Computed values

Within r2SCAN+rVV10, Sn₂NaCl₅ (Pnnm, #58) is found to have an avg. on-site spring constant k of Na of 32 N/m, an avg. on-site spring constant k of Sn of 82 N/m and an avg. on-site spring constant k of Cl of 52 N/m.

Within r2SCAN meta-GGA, SnZnCa₂O₅ (Cmc2₁, #36) is found to have an avg. on-site spring constant k of Ca of 137 N/m, an avg. on-site spring constant k of Zn of 189 N/m, an avg. on-site spring constant k of Sn of 401 N/m and an avg. on-site spring constant k of O of 179 N/m.

Al₂CuAgTe₄ (I4̄, #82) was studied in r2SCAN+rVV10, where its avg. on-site spring constant k of Ag equals 59 N/m, its avg. on-site spring constant k of Cu equals 61 N/m, its avg. on-site spring constant k of Al equals 135 N/m and its avg. on-site spring constant k of Te equals 128 N/m.

Within r2SCAN meta-GGA, RhCuGeS₄ (Imma, #74) is found to have an avg. on-site spring constant k of Cu of 71 N/m, an avg. on-site spring constant k of Rh of 309 N/m, an avg. on-site spring constant k of Ge of 165 N/m and an avg. on-site spring constant k of S of 178 N/m.

LaYGa2O6 (Pmc21) was studied in r2SCAN meta-GGA, where its avg. on-site spring constant k of La equals 216 N/m, its avg. on-site spring constant k of Y equals 201 N/m, its avg. on-site spring constant k of Ga equals 269 N/m and its avg. on-site spring constant k of O equals 182 N/m.

Within r2SCAN meta-GGA, Ca₂Sb₂O₇ (Fd3̄m, #227) is found to have an avg. on-site spring constant k of Ca of 127 N/m, an avg. on-site spring constant k of Sb of 593 N/m and an avg. on-site spring constant k of O of 228 N/m.

rhabdophane-type CePO₄ was studied in r2SCAN+U, where its avg. on-site spring constant k of Ce equals 195 N/m, its avg. on-site spring constant k of P equals 1015 N/m and its avg. on-site spring constant k of O equals 326 N/m.

C10H14MnN8O2 (P-1) was studied in r2SCAN+rVV10, where its avg. on-site spring constant k of Mn equals 126 N/m, its avg. on-site spring constant k of C equals 899 N/m, its avg. on-site spring constant k of O equals 432 N/m, its avg. on-site spring constant k of N equals 659 N/m and its avg. on-site spring constant k of H equals 228 N/m.

Within r2SCAN+rVV10, defect chalcopyrite Al₂CdSe₄ is found to have an avg. on-site spring constant k of Cd of 91 N/m, an avg. on-site spring constant k of Al of 175 N/m and an avg. on-site spring constant k of Se of 135 N/m.

Ni5Al3 (Cmmm) was studied in r2SCAN meta-GGA, where its avg. on-site spring constant k of Ni equals 149 N/m and its avg. on-site spring constant k of Al equals 163 N/m.

Within r2SCAN+rVV10, Ba₄Sb₂O (I4mm, #107) is found to have an avg. on-site spring constant k of Ba of 59 N/m, an avg. on-site spring constant k of Sb of 56 N/m and an avg. on-site spring constant k of O of 65 N/m.

Within r2SCAN+U, Fe₂La₃O₁₀ (C2/m, #12) is found to have an avg. on-site spring constant k of La of 133 N/m, an avg. on-site spring constant k of Fe of 365 N/m and an avg. on-site spring constant k of O of 159 N/m.